Cr6AgSe8 [R-3] / r2SCAN / N(E) within ~0.4 eV of E_F: 0.566 states/eV per atom
Sc8Se3 [R-3m] / rev-vdW-DF2 / N(E) within ~0.4 eV of E_F: 1.158 states/eV per atom
ordered V3Te0.5Se0.5 [P3], under 12 GPa pressure / vdW-DF3-opt2 / N(E) within ~0.4 eV of E_F: 0.600 states/eV per atom
MgMnCo2 [R-3m] / HSE06 / N(E) within ~0.4 eV of E_F: 0.351 states/eV per atom / spin polarisation in the vicinity of the Fermi level: -21.03 % / largest local magnetic moment (spin contribution): 4.476 μB
FeAl5Cd [Ama2] / optPBE-vdW / N(E) within ~0.4 eV of E_F: 0.354 states/eV per atom
Nb2Co2GeGa [Pmc21], constrained to the Nb2Co2GeSi lattice / r2SCAN / N(E) within ~0.4 eV of E_F: 0.636 states/eV per atom
Co8Al [I4/mmm], spins alternating (001) planes / mBEEF / N(E) within ~0.4 eV of E_F: 1.248 states/eV per atom / largest local magnetic moment (spin contribution): 1.283 μB
NbMoTe4 [P-3m1], +1% (0001) biaxial strain / r²SCAN+rVV10 / N(E) within ~0.4 eV of E_F: 0.429 states/eV per atom / ΔE vs. the undeformed cell: 2.087 meV per atom / mean biaxial stress (tension positive): 1.342 GPa